La2 Na2 O10 Si3 (I4/mmm, #139), -1.6% biaxial strain parallel to (001); DFT (r2SCAN); volume per atom 11 Å3/atom
O2 Sn1 (Fddd, #70); HSE06@PBE; calculated minimum direct band gap 3.720 eV [experimental value: O2 Sn1 (rutile, P42/mnm): band gap 3.5 eV]
K1 La1 O6 Ru2 (Amm2, #38), +4.5% biaxial strain parallel to (001); r2SCAN+rVV10; volume per atom 13 Å3/atom
TiGe (F-43m); PET-MAD-S 1.6 (machine-learned potential) (remark: without LO-TO splitting); highest phonon wavenumber at q = 0 (without LO–TO splitting) 254 1/cm
Br2 Cu1 F1 V1 (P2/m, #10), 10 GPa; DFT (PBEsol); mean density of states in a window of roughly ±0.2 eV centred on EF 0.469 states/eV per atom; spin polarization near EF 58.52 %; highest spin moment of any atom 2.324 μB
ZrTi3O8 (P2/m), -2% biaxial strain in the (010) plane; SevenNet-l3i5+D3(BJ) (machine-learned potential); volume per atom 11 Å3/atom
Ba2TiSnO6 (Amm2), +2.4% uniaxial strain along [001], other dimensions held; HSEsol; calculated E_gap 3.5 eV
Fe2 Ni1 (P-3m1, #164); DFT (PBEsol); volume per atom 11 Å3/atom